Calculated properties

Compound & Space group & Theory & Long-wavelength index of refraction & High-frequency dielectric constant ε$_{∞}$ & Index of refraction at 589 nm & Long-wavelength birefringence & Birefringence at 589 nm & Absorption threshold for vertical transitions at α = 1 μm⁻¹ [eV] \\
\hline
tetragonal Mn$_{7}$SiO$_{12}$ & I4$_{1}$/acd, tetragonal & r2SCAN+U shifted to the HSE06 gap & 2.40 & 5.74 & 2.46 & 0.060 & 0.317 & 1.64 \\